Calculated properties

MoOF2* dissociation to MoF2* + O* at the (110) surface of molybdenum was studied in rev-vdW-DF2 (remark: this method puts whole depositions too far uphill), where its energy of reaction with all species adsorbed separately equals -0.71 eV. decomposition of adsorbed Ru(C2H5)(CO) to adsorbed Ru(C2H5) and adsorbed CO on the Ru(10-15) surface was studied in rev-vdW-DF2 (remark: this method puts whole depositions too far uphill), where its energy of reaction with all species adsorbed separately equals -0.27 eV. The reaction [C4H12NSi]* + RuCpEt(CO)2 → [C4H12NSi]Ru(C5H5)Et(CO)* + CO (RuCpEt(CO)2 = dicarbonyl(cyclopentadienyl)(ethyl)ruthenium) at a full inhibitor layer of bis(dimethylamino)dimethylsilane (bound by SiMe2(NMe2)2 + H* → SiC4H12N* + C2H7N; 0.7 per nm²) on methylated amorphous SiO2 with 2.8 × 10¹⁴ Si-CH3/cm² and 1.4 × 10¹⁴ OH/cm² (SiOCH model) (surface cell area 1.45 nm²) was studied in rev-vdW-DF2//r2SCAN+rVV10 (remark: not checked against measurements; one patch of a glass that a learned potential made; the slab may have a lower form), where its reaction energy before product desorption, relative to the separated reactants equals 1.31 eV and its reaction energy including product desorption, relative to the separated reactants equals 1.31 eV. Within r2SCAN+rVV10, the reaction O-[C4H12NSi]* + Hf(NEtMe)4 → O-Hf(NEtMe)3* + [C4H12NSi]NEtMe (Hf(NEtMe)4 = tetrakis(ethylmethylamido)hafnium) at a full inhibitor layer of bis(dimethylamino)dimethylsilane (bound by SiMe2(NMe2)2 + H* → SiC4H12N* + C2H7N; 1.7 per nm²) on amorphous HfO2 surface bearing 6.7 OH groups per nm² (surface cell area 1.19 nm²) (remark: not checked against measurements; one patch of a glass that a learned potential made; other bonds change too) is found to have a reaction energy before product desorption, relative to the separated reactants of 0.13 eV and a reaction energy including product desorption, relative to the separated reactants of -0.50 eV. Within ωB97M-V//r2SCAN+rVV10 with a CCSD(T) cluster correction, the reaction SiHSiH3(g) + H* → SiH2(SiH3)* (insertion in a surface bond) at a surface Si atom at a step's edge on stepped H-covered Si(001)-(2×1) with SB steps of the nonrebonded type (4.73 nm² supercell) (remark: not checked against measurements; a structure isn't fully relaxed) is found to have an overall reaction energy, from the separated reactants to the product of -2.42 eV. the reaction cyclo[CH(O)CH2CH2CHCHCH2CH2CH]* → cyclo[CCH2CH2CH(O)CHCH2CH2CH]* + H* on Rh(211) was studied in rev-vdW-DF2 (remark: not checked against measurements), where its energy of reaction with all species adsorbed separately equals -0.24 eV. The reaction Mo(C6H6)2 → C12H11Mo* + H* (by C-H scission, on the surface's metal atoms) at a full inhibitor layer of aniline (bound by aniline → C6H6N* + ½ H2; 4.5 per nm²) on clean TiN(100) (surface cell area 1.78 nm²) was studied in rev-vdW-DF2//r2SCAN+rVV10 (remark: not checked against measurements; a spectator ligand has slipped on or left its metal; a structure isn't fully relaxed; other bonds change too), where its reaction energy before product desorption, relative to the separated reactants equals 3.70 eV. Within r2SCAN+rVV10, the reaction O-H* + Ru(dmbd)(CO)3 → O-Ru(CO)3(dmbd·H)* (Ru(dmbd)(CO)3 = tricarbonyl(2,3-dimethylbutadiene)ruthenium) on beta-Si3N4 (0001) with 6.0 OH and 6.0 NH groups per nm² (surface cell area 1.50 nm²) (remark: not checked against measurements; the slab has a lower form) is found to have a reaction energy before product desorption, relative to the separated reactants of -0.49 eV. Within RPBE//r2SCAN+rVV10, the reaction IiPr → C9H15N2* + H* (by C-H scission; IiPr = 1,3-diisopropylimidazol-2-ylidene) on bare W(110) (1.13 nm² cell) (remark: not checked against measurements) is found to have a reaction energy before product desorption, relative to the separated reactants of -1.45 eV. the reaction CH2CHCH(CH2)O* + O* → CH2CH(O)CHCH* + OH* on Ir(111) was studied in r2SCAN+rVV10//rev-vdW-DF2 (remark: not checked against measurements), where its energy of reaction with all species adsorbed separately equals 0.23 eV. Within RPBE//rev-vdW-DF2, Al(CH3)2I* dissociation to Al(CH3)2* + I* at the (111) surface of copper (remark: this method puts whole depositions too far uphill) is found to have an energy of reaction with all species adsorbed separately of 0.04 eV. the reaction Ni(CH3CH(CH3)NC(CH3)NC(CH3)CH3)(iPr-amd)* → Ni(iPr-amd)* + CH3CH(CH3)NC(CH3)NC(CH3)CH3* on Al/Ni-terminated NiAl(110) (iPr-amd: N,N'-diisopropylacetamidinate) was studied in RPBE//rev-vdW-DF2 (remark: this method puts whole depositions too far uphill), where its energy of reaction with all species adsorbed separately equals -1.12 eV. the reaction cyclo[CCHCHCHCHCH]* → cyclo[CCCHCHCHCH]* + H* on Si-terminated hexagonal MoSi2(10-11) was studied in r2SCAN+rVV10//rev-vdW-DF2 (remark: not checked against measurements), where its energy of reaction with all species adsorbed separately equals -0.58 eV. TiF2(a) + H(a) → TiF(a) + HF(a) on C54 TiSi2(111) (Si-terminated) was studied in RPBE//rev-vdW-DF2 (remark: this method puts whole depositions too far uphill), where its energy of reaction with all species adsorbed separately equals 1.04 eV.